Simulation summary

Sc2PSb (space group No. 123); MACE-MPA-0 (machine-learned potential); E_form -1.1 eV atom⁻¹
RhPtAl2 (space group No. 65); r²SCAN; E_form -1.1 eV atom⁻¹
In2Ga2AlSb5 (space group No. 119); GGA-PBEsol; E_form -0.1 eV atom⁻¹
Ca3AsF3 (space group No. 11); GGA-PBEsol; E_form -2.8 eV atom⁻¹
Ba2Ca2As2O (space group No. 139); WC; E_form -1.9 eV atom⁻¹
Ca2AsF (space group No. 59); WC; E_form -2.3 eV atom⁻¹
InGaB3As5 (space group No. 8); LDA (remark: doubtful: it includes the strain energy of another functional's geometry); E_form 0.1 eV atom⁻¹
ZnSiN2 (space group No. 166); GGA-PBEsol; E_form -0.5 eV atom⁻¹
CdNbAu2 (space group No. 123); HSE; E_form -0.2 eV atom⁻¹
Y2RuZn (space group No. 123); GGA-PBEsol; E_form -0.4 eV atom⁻¹
As2Te5 (space group Fdd2); HSE (remark: doubtful: it relaxed to a cell whose proportions differ from the given one's by over 8%); E_form 0.0 eV atom⁻¹
YPd5Ge (space group No. 123); PET-OMAD-S (machine-learned potential); E_form -0.7 eV atom⁻¹
Pb3CdSe4 (space group No. 166); PET-MAD-S 1.6 (machine-learned potential); E_form -0.7 eV atom⁻¹
Pb8SSe3Te4 (space group No. 166); r²SCAN; E_form -0.6 eV atom⁻¹
InAlB2As4 (space group No. 25); RPA@r2SCAN; E_form 0.0 eV atom⁻¹
Pb3MgS4 (space group R-3m); BEEF-vdW; E_form -0.8 eV atom⁻¹
ZrW2Si2 (space group No. 127); HSE; E_form -0.2 eV atom⁻¹
InAl3PSb3 (space group No. 160); OFR2; E_form -0.2 eV atom⁻¹
AlCoCuNi (space group No. 47); LDA (remark: doubtful: it includes the strain energy of another functional's geometry); E_form -0.3 eV atom⁻¹
B3PSb2 (space group P3m1); HSE; E_form 0.2 eV atom⁻¹
SrAgZnGe2 (space group No. 119); HSE; E_form -0.4 eV atom⁻¹
BTeF (space group No. 160); rev-vdW-DF2; E_form -1.0 eV atom⁻¹
Fr2CuAgTiSe4 (space group No. 21); r²SCAN; E_form -1.1 eV atom⁻¹
PbHg2ZnTe4 (space group P-4m2); GGA-PBEsol; E_form -0.2 eV atom⁻¹
MgHgS2 (space group No. 59); HSE (remark: doubtful: it includes the strain energy of another functional's geometry); E_form -0.7 eV atom⁻¹
TlSeO3F (space group No. 11); SevenNet-l3i5+D3(BJ) (machine-learned potential); E_form -1.0 eV atom⁻¹
SrLaAgAl (space group No. 216); LAK; E_form -0.2 eV atom⁻¹
HfZrSSe2Te (space group No. 1); LDA (remark: doubtful: it includes the strain energy of another functional's geometry); E_form -1.3 eV atom⁻¹
Li4SrP2 (space group No. 166); LDA; E_form -0.9 eV atom⁻¹
AlGa2B6 (space group No. 166); HSE; E_form 0.2 eV atom⁻¹
YZnNiSn2 (space group No. 119); r²SCAN; E_form -0.4 eV atom⁻¹
Ir2PdMg3 (space group No. 65); HSE; E_form -0.5 eV atom⁻¹